Calculated properties

According to r2SCAN, AlB2-type MgB2 has a unit-cell edge length a of 3.068 angstrom and a unit-cell parameter c of 3.511 angstrom. As measured, it has a = 3.083, c = 3.521 Å (AlB2 type).
According to PBEsol, As-for-Si substitution at the (113) twin interface in TiSi2 with the C54 structure (areal solute density 1/0.72 nm⁻², indices referred to a cell with a < b < c) (remark: not checked against measurements; the fracture surfaces are metastable) has a change in Griffith work of interfacial separation per solute atom (Rice-Wang, negative if embrittling), solute at the energetically preferred site on either fracture surface of -0.97 eV.
At the PBEsol + Boltzmann transport with a constant mean free path level, orthorhombic AlAu2 (space group No. 62) (r²SCAN meta-GGA geometry, axes labelled c, a, b from longest to shortest) (remark: not checked against measurements) shows an orbital MR (B ⊥ I, Bλ = 100 T nm, three-axis average) of 3.5 %, an orbital MR (B ⊥ I, Bλ = 1000 T nm, three-axis average) of 69 %, a longitudinal Lorentz-force magnetoresistance Δρ/ρ0 (three-axis mean, B × mean free path = 100 T nm) of 1.8 % and a longitudinal Lorentz-force magnetoresistance Δρ/ρ0 (three-axis mean, B × mean free path = 1000 T nm) of 36 %.
At the LAK on r²SCAN geometries level, an In atom (bonded to 5 O; to 4 O without the defect; 3.70 Å from the defect) at an O vacancy holding two H (charge 0; as two H on metals; the missing O was bonded to 4 In; nearest metals In at 2.2 Å, In at 2.2 Å, In at 2.2 Å, In at 2.3 Å and In at 3.7 Å) in amorphous InGaZnO_x (In/Ga/Zn molar ratio 4/1/1) (remark: such values missed their lab check, which had only other elements; a learned potential made the glass; includes a lasting rearrangement of the glass) shows a ¹¹⁵In NQCC (C_Q) of 216 MHz.